Computed values

reduced-density amorphous InGaZnO<sub>4</sub> (ρ = 4.75 g cm⁻³), O atom (neighbours Ga at 1.91 Å (which has 3 O), Zn at 1.95 Å (3 O), Zn at 1.97 Å (4 O), In at 2.35 Å (5 O); 2.85 Å from the defect) at an O vacancy (charge +1; the missing O was bonded to 1 In, 2 Ga and 1 Zn; nearest metals Ga at 1.9 Å, Ga at 2.1 Å, In at 2.3 Å, Zn at 2.5 Å and Ga at 2.9 Å) by LAK on r²SCAN geometries (remark: not checked against measurements; a learned potential made the glass; this form is never the stable one in HSE06) => ¹⁷O Fermi contact term -94.0 MHz, oxygen-17 principal hyperfine parameter A of smallest magnitude -87.0 MHz, intermediate-magnitude principal component of the oxygen-17 hyperfine interaction -87.0 MHz, largest-magnitude ¹⁷O A-tensor principal component -109 MHz